1. SnInZr$_4$N$_2$ (P-6m2, No. 187): WC volume 17.1 Å^3/atom
2. MoP$_4$ (C2/m, No. 12): DFT (r2SCAN) volume 16.3 Å^3/atom
3. Zr$_2$S (P6$_3$/mmc, No. 194): SCAN volume 20.3 Å^3/atom
4. CsRbK2I4 (P2/m): DFT (r2SCAN) volume 49.6 Å^3/atom
5. Al$_4$Ti$_2$Ta (I4/mmm, No. 139): DFT (r2SCAN) volume 16.2 Å^3/atom
6. VNa$_2$KO$_4$ (I-42m, No. 121), at 7.5 GPa: hybrid DFT (HSE06) volume 13.3 Å^3/atom
7. GeSn$_6$C (P3m1, No. 156): PET-MAD-S 1.6 (machine-learned potential) volume 28.8 Å^3/atom
8. CdBeSSe (Pmm2, No. 25): DFT-PBEsol volume 20.4 Å^3/atom
9. ordered MgZnSn$_{0.5}$Si$_{0.5}$O$_4$ (C2/m, No. 12): DFT-PBEsol volume 10.5 Å^3/atom
10. Pd$_5$Ti$_3$ (P4/mmm, No. 123), +1.6% biaxial strain in the (110) plane: HSE12s volume 15.5 Å^3/atom
11. ScRhIr2 (P4/mmm): SevenNet-0 (machine-learned potential) volume 15.3 Å^3/atom
12. SrMg2As2 (P-3m1): DFT (r2SCAN) volume 25.0 Å^3/atom
13. LuSr$_2$PO$_6$ (Fm-3m, No. 225): AM05 volume 11.7 Å^3/atom
14. Co$_2$SrGe$_2$ (I4/mmm, No. 139): BEEF-vdW volume 18.0 Å^3/atom
15. AlMgCa (P-62m, No. 189): DFT (LDA) volume 24.2 Å^3/atom
16. Al$_2$CdSeTe$_3$ (P1, No. 1): MACE-MPA-0 (machine-learned potential) volume 32.2 Å^3/atom
17. CuAg$_7$ (Fm-3m, No. 225): GFN1-xTB (tight binding) volume 18.4 Å^3/atom
18. Al$_4$In$_2$P$_5$As (P3m1, No. 156): GFN1-xTB (tight binding) volume 23.1 Å^3/atom
19. VSi (P2$_1$3, No. 198): MS1 volume 13.2 Å^3/atom
20. Cd8Se5Te3 (P3m1): DFT-PBEsol volume 30.3 Å^3/atom
21. ZrSn2S4Se2 (Cm), -0.75% biaxial strain in the (010) plane: rVV10 volume 24.6 Å^3/atom
22. MgCd2HgO4 (Cmmm): r2SCANh volume 12.5 Å^3/atom
23. AuNb (Pmma, No. 51): SevenNet-0 (machine-learned potential) volume 18.0 Å^3/atom
24. W$_2$YNaO$_8$ (I-4, No. 82): PET-OMAD-S (machine-learned potential) volume 12.5 Å^3/atom